DFT results

* O interstitial in amorphous InGaZnO4 (cooling rate 3 K/ps): HSE (remark: a learned potential made the glass; not checked against measurements; it may sooner change its charge at some sites; a lower hop is often missed) standard deviation over sites of the lowest single-hop barrier (charge -2, the spare oxide ion moves on) 0.36 eV
* interstitial O in amorphous In-Ga-Zn-O with an In:Ga:Zn atomic ratio of 5:1:6: HSE (remark: a learned potential made the glass; not checked against measurements; it may sooner change its charge at most sites; a lower hop is often missed) standard deviation over sites of the lowest single-hop barrier (charge 0, the O-O bond passes to another pair of O) 0.34 eV
* interstitial F in amorphous In-Ga-Zn-O with an In:Ga:Zn atomic ratio of 1:3:6: HSE (remark: a learned potential made the glass; not checked against measurements; a lower hop is often missed; one hop doesn't show how mobile it is) spread (standard deviation) across sites of the lowest one-hop diffusion barrier of F, charge -1 0.46 eV
* interstitial Cl in amorphous In-Zn oxide (In:Zn = 1:2): r²SCAN (remark: a learned potential made the glass; not checked against measurements; a lower hop is often missed; one hop doesn't show how mobile it is; the sites that gave a value needn't be typical) spread (standard deviation) across sites of the lowest one-hop diffusion barrier of Cl, charge -1 0.24 eV
* oxygen vacancy in amorphous indium–tin–zinc oxide (In:Sn:Zn atomic ratio 1:1:1): r²SCAN (remark: a learned potential made the glass; not checked against measurements) σ(Em,min) over sites, single vacancy hop, q = +2 0.31 eV
* H interstitial in amorphous In-Nb-O (In:Nb = 5:1): HSE (remark: a learned potential made the glass; not checked against measurements) site-to-site spread (SD) of the lowest single-hop O–O proton transfer barrier, q = +1 0.27 eV
* interstitial O in amorphous In-Ga-Zn-O with an In:Ga:Zn atomic ratio of 3:1:2: DD-PBE0 (remark: a learned potential made the glass; not checked against measurements; it may sooner change its charge at most sites; a lower hop is often missed) standard deviation over sites of the lowest single-hop barrier (charge 0, the O-O bond passes to another pair of O) 0.24 eV
* F on O's site in amorphous In-Ga-Zn oxide (In:Ga:Zn = 2:1:1): HSE (remark: a learned potential made the glass; not checked against measurements; a lower hop is often missed; one hop doesn't show how mobile it is) spread (standard deviation) across sites of the lowest one-hop diffusion barrier of F, charge +1 0.62 eV
* an O vacancy holding one H in amorphous In-Al oxide (In:Al = 2:1): HISS (remark: a learned potential made the glass; not checked against measurements; in r2SCAN it would probably ionise first at some sites) SD over sites of the lowest one-hop barrier, H moving among the metal atoms, q = +1 0.45 eV
* F interstitial in amorphous Ga-Zn-O (Ga:Zn = 5:1): r²SCAN (remark: a learned potential made the glass; not checked against measurements; a lower hop is often missed; one hop doesn't show how mobile it is) spread (standard deviation) across sites of the lowest one-hop diffusion barrier of F, charge -1 0.36 eV
* F interstitial in amorphous In-Ga-O (In:Ga = 2:1): r²SCAN (remark: a learned potential made the glass; not checked against measurements; a lower hop is often missed; one hop doesn't show how mobile it is) spread (standard deviation) across sites of the lowest one-hop diffusion barrier of F, charge -1 0.48 eV
* O-vacancy defect in an a-Ga-Sn-O film composition of Ga:Sn = 1:1 (atomic): HSE06 (relaxed in HSE06) (remark: a learned potential made the glass; not checked against measurements) σ(Em,min) over sites, single vacancy hop, q = +2 0.37 eV
* Cl occupying the oxygen site in amorphous 2:3:1 In-Ga-Zn oxide: r²SCAN (remark: a learned potential made the glass; not checked against measurements; a lower hop is often missed; one hop doesn't show how mobile it is; the sites that gave a value needn't be typical) spread (standard deviation) across sites of the lowest one-hop diffusion barrier of Cl, charge +1 0.33 eV
* O vacancy capturing one H in amorphous In-Y-O (In:Y = 5:1): DD-PBE0 (remark: a learned potential made the glass; not checked against measurements; in r2SCAN it would probably ionise first at some sites) σ over sites of the lowest single-hop barrier for metal-bonded H to hydroxyl, charge +1 0.39 eV, SD over sites of the lowest one-hop barrier, H moving among the metal atoms, q = +1 0.74 eV
* interstitial H atom in amorphous InGaSnZnO of composition In:Ga:Sn:Zn = 2:1:1:2: HSE (remark: a learned potential made the glass; not checked against measurements) site-to-site spread (SD) of the lowest single-hop O–O proton transfer barrier, q = +1 0.25 eV
* interstitial H in amorphous In2O3 (in cells of 150 atoms): HSE06 (relaxed in HSE06) (remark: a learned potential made the glass; not checked against measurements; in r2SCAN it would probably ionise first at most sites; a larger cell would probably lower r2SCAN's barrier at most sites) SD over sites of the lowest one-hop barrier, H moving among the metal atoms, q = -1 0.33 eV